DFT results

SrCaSn2O6 [No. 44]
functional: PBE+U
me*: 0.36 m₀

Ga2LuAlO6 [No. 146], uniaxially strained by +2% along [0001], zero transverse strain
functional: DFT (PBE)
me*: 0.30 m₀

Ba2MnFeO6 [No. 123]
functional: DFT (LDA)
remark: doubtful: it includes the strain energy of another functional's geometry
heat of formation: -2.53 eV per atom

NaLuTi2O6 [Amm2]
functional: DFT (PBE)
lowest zone-center optical phonon frequency (negative if imaginary): -80.32 1/cm

Mo6CoCu [No. 200]
functional: DFT (PBEsol)
mean atomic volume: 14.2 Å^3/atom

Sb2SSeI2 [No. 31], -2% (001) biaxial strain
functional: PET-MAD-S 1.6+D3(BJ) (machine-learned potential)
mean atomic volume: 30.5 Å^3/atom

hafnium titanate [No. 7], uniaxially strained by +1.5% along [001], zero transverse strain
functional: DFT (r2SCAN)
mean nearest-neighbor separation: 1.930 Å
shortest Hf nearest-neighbour distance: 2.051 Å
longest Hf bond length in the first coordination shell: 2.416 Å

Ge5Si3 [No. 156]
functional: HSE06@PBE
computed VBM–CBM gap: 0.71 eV